When the TiSi$_{2}$(010) (Cmcm)/Ge$_{2}$As$_{2}$Te$_{5}$(0001) interface is calculated with r2SCAN+rVV10 (remark: this method failed a lab check: work of separation), the W$_{sep}$ is 1.42 J m⁻².

We ran r2SCAN+rVV10 on the LaNbO$_{4}$(22$\bar{1}$)/rhombohedral InSe(0001) interface and found that its W$_{sep}$ is 0.422 J m⁻², its minimum interfacial distance is 2.28 angstrom and its interface dipole potential step ΔV is -0.196 eV.

We ran r2SCAN+rVV10 on the Nb$_{2}$AlC(0001)/TaSi$_{2}$(0001) interface and found that its W$_{sep}$ is 5.22 J m⁻², its minimum interfacial distance is 2.53 angstrom and its work function of the film minus that of the substrate is 0.487 eV.

When K2PtCl6(111) deposited on Ge(111) is calculated with r2SCAN+rVV10, the W$_{sep}$ is 0.707 J m⁻², the minimum interfacial distance is 2.26 angstrom and the interface dipole potential step ΔV is 0.240 eV.

We ran r2SCAN+rVV10 on the TaC(100)/triclinic HfZrO$_{4}$(001) [baddeleyite (001)] interface (remark: this method failed a lab check: work of separation) and found that its W$_{sep}$ is 1.95 J m⁻².

We ran r2SCAN+rVV10 on the BaCO$_{3}$(101)/ZnO(11$\bar{2}$0) interface, lattice match 2 and found that its W$_{sep}$ is 0.751 J m⁻², its minimum interfacial distance is 1.98 angstrom and its interface dipole potential step ΔV is -1.22 eV.

When Fm-3m PtSn2(110) on F-43m GaN(110) is calculated with r2SCAN+rVV10 (remark: this method failed a lab check: work of separation), the W$_{sep}$ is 1.43 J m⁻².

We ran r2SCAN+rVV10 on Fm-3m YSb(100) on P63/mmc BaAgP(10-10) (remark: this method failed a lab check: work of separation) and found that its W$_{sep}$ is 1.10 J m⁻².

We ran r2SCAN+rVV10 on the ZrSiS(001)/rhombohedral GeTe(11$\bar{2}$0) interface (remark: this method failed a lab check: work of separation) and found that its W$_{sep}$ is 0.349 J m⁻².

We ran r2SCAN+rVV10 on the RuTe$_{2}$(111)/SrAgP(0001) interface and found that its W$_{sep}$ is 1.72 J m⁻², its minimum interfacial distance is 2.27 angstrom and its interface dipole potential step ΔV is 0.300 eV.

When the Nb(100)/Ca$_{4}$As$_{2}$O(001) interface is calculated with r2SCAN+rVV10 (remark: this method failed a lab check: work of separation), the W$_{sep}$ is 1.39 J m⁻².

When the ZnTe(110)/PbS(100) interface, lattice match 2 is calculated with r2SCAN+rVV10, the W$_{sep}$ is 0.392 J m⁻², the minimum interfacial distance is 2.39 angstrom and the interface dipole potential step ΔV is 1.09 eV.